SevenNet-l3i5 (machine-learned potential) gives CdMgPb2Sb4 (I-4) a K_0 of 30 GPa.
PET-OMat-S (machine-learned potential) predicts that HfN2Zr (P63/mmc) has a K_0 of 237 GPa.
DFT (PBEsol) predicts that Ca2Se3Sn (P-3m1) has an effective mass of electrons of 0.22 mₑ.
B3PW91 predicts that GeO8SiSn2 (C2/m) has a calculated bandgap energy of 3.68 eV.